Calculated properties

Mg2TiSiN4 (Pm) by N12-SX (remark: doubtful: it includes the strain energy of another functional's geometry) -> E − E(Pmn21 ordering) 28.16 meV per atom